| compound | space group | case | method | remark | result |
|---|---|---|---|---|---|
| Ba3Au2 | R-3 | neutral C interstitial, 30-atom cell, Ba-rich | DFT (r2SCAN) | doubtful: it includes the strain energy of another functional's geometry | energy of formation 1.36 eV |
| Ta5NbN6 | Cm | neutral Ta vacancy (site 2 of 4), 24-atom cell | DFT-PBE | - | mean radial shift ⟨Δr⟩ of the defect's first neighbours (negative if inward) 0.111 Å; maximum atomic displacement in the host lattice 0.166 Å |
| orthorhombic ordered SnS0.5Se0.5 | Pmn21, orthorhombic | neutral Se monovacancy, 32 atoms per supercell | rVV10 | - | calculated largest energy gap near the Fermi level 0.406 eV; calculated occupied-unoccupied gap 0.406 eV |
| trigonal Ni2 Ru1 Si6 | P-3m1, trigonal | - | DFT-PBEsol | - | DOS within ~0.2 eV of E_F 0.258 states/eV per atom; G_H 53.51 GPa; Young's modulus (Voigt–Reuss–Hill average) 144.7 GPa; elastic constant C11 230.1 GPa; elastic constant C12 129.9 GPa; elastic constant C13 112.3 GPa |
| orthorhombic ordered W0.5Mo0.5 | Pmmm, orthorhombic | (001) slab, thickness t = 4.4 Å | DFT-PBE | - | electron work function 4.52 eV |
| tetragonal ordered Sc0.5In0.5N | P4/mmm, tetragonal | (110) slab, thickness t = 4.5 Å | r²SCAN+rVV10 | - | specific surface energy 1.29 J m⁻² |
| Mo1 Nb2 S10 W2 | - | Se replacing S (site 4 of 5) in a sheet, 1-in-20 replacement | DFT (r2SCAN) | - | a-axis lattice constant 3.270 Å; unit-cell parameter b 14.26 Å; geometric thickness (center to center of the outermost atoms) 3.288 Å; mean dopant-site bond length (CN = 3) 2.574 Å; relative change in area per atom 0.383 % |
| rhombohedral Al3 Ge3 H3 Pb1 Sr2 | R3, rhombohedral | - | DFT (r2SCAN) | - | electron effective mass 0.27 m_e |